Crystal; Space group; System; Theory; Remark; Result
rock-salt MgO; -; O vacancy complexed with a Ti-on-Mg substitution, minimum-energy configuration at every charge state; r2SCAN meta-GGA; "the supercell may bias an open shell's anisotropy; not checked against measurements"; "lowest principal elastic dipole moment at charge +1 and E_F = E_v (positive sign: defect expands the lattice) 2.0 eV; middle of the three eigenvalues of the elastic dipole P, charge state q = +1, Fermi level pinned at the VBM, P > 0 for expansion 4.4 eV; most positive principal value of the elastic dipole tensor for charge state +1, Fermi level pinned at the VBM (positive for an expansive defect) 4.6 eV"
In-Zn-O in the amorphous phase (In:Zn at. ratio 1:5); -; O atom (bonded to 2 In and 2 Zn at 1.88 to 2.30 Å), quenched structure 3, no defects; r2SCAN meta-GGA; "such values missed their lab check; a learned potential made the glass"; "nuclear quadrupole coupling constant C_Q of ¹⁷O -2.13 MHz; asymmetry parameter η of the electric field gradient tensor 0.24"
Si (Fd-3m) with Ti on 3.12% of the Si sites (1.5×10²¹ cm⁻³); -; periodic array of neutral dopants, at the undoped r2SCAN lattice, no spin-orbit coupling; LAK on r2SCAN geometries; not checked against measurements; host-band free-carrier density normalised to the dopant density 0.00
monoclinic ZrO2; P21/c; W-on-Zr substitution, charge +1, spin 1/2, about C1 symmetry, nucleus: Zr with 7 O at 2.05 to 2.27 Å, 3.44 Å from the atom with the most spin; HSE06 hybrid DFT; -; "site spin magnetisation (Voronoi-cell integration) 0.007 electrons; spin-up minus spin-down s occupation in the atom's PAW sphere 0.003 electrons; spin-up minus spin-down p occupation in the atom's PAW sphere 0.001 electrons; d-orbital spin population in the atom's PAW sphere 0.004 electrons"
gaseous RhO(C2H4)2(acac); -; acac: acetylacetonate; r2SCAN-D4//ωB97X-D3(BJ); the singlet is spin-contaminated, so the true gap may be twice this; singlet energy relative to the triplet 34.6 kJ mol⁻¹
V_O near the amorphous-Al2O3/ZnO(11-20) interface; -; 3.9 Å deep in ZnO, measured from interface 2, 4-fold coordinated by Zn; HSE06 hybrid DFT; "one site in one model; shallow levels aren't counted"; "lowest-energy charge state with the Fermi level at the ZnO valence band edge 2 e; equilibrium charge state with E_F at the conduction band edge of ZnO 0.00 e"
HfZrO4; Pc; C on O's site next to Ti on Hf's site, polar orthorhombic phase, Hf and Zr in alternate (001) planes, charge -1, spin 1/2, on the O site with 2 Hf and 1 Zr at a mean 2.11 Å, about C1 symmetry, nucleus: O with 1 Hf at 2.02 Å, 1 Ti at 2.09 Å and 1 Zr at 2.14 Å, 2.67 Å from the atom with the most spin; r2SCAN on HSE06 geometries; "this charge is never the stable one; in a test radical the isotropic part was over 25% off the all-electron value"; "Fermi contact hyperfine coupling a_iso of ¹⁷O -13.2 MHz; uniaxial hyperfine constant b of the oxygen-17 nucleus (A∥ = a + 2b) -6.95 MHz"
uncovered InP(110); -; "band of the In-N stretch of N bonded to two C and In (mixed with the skeletal bend at N bonded to two C and In; one mode per cell) at the reacting site after the step SiMe3(NMe2) → SiMe3* + NMe2*, lateral cell size 1.5 nm²"; r2SCAN+rVV10; "not checked against measurements; the product may have lower forms"; I_IR per cell (E ⊥ surface) 2.2 km/mol